Calculated properties

Within HISS, a regular As-As bond with added O near the interface of Al2O3 on As-terminated In0.5Ga0.5As(001) (1.2 Å into the In0.5Ga0.5As from interface 1, the upper As-terminated (001) face of In0.5Ga0.5As against Al2O3) (remark: one site in one model; the passivant doesn't stay bonded at the defect; the defect moves or rebonds away from this site; not checked against measurements) is found to have an energy of reaction for passivation, with the atomic chemical potential fixed by O2 molecules and EF at the centre of the In0.5Ga0.5As band gap (negative if energy is released) of -2.60 eV and a passivation reaction energy (negative if exothermic) from H2O, releasing H2 (Fermi level at mid-gap of In0.5Ga0.5As) of 0.16 eV.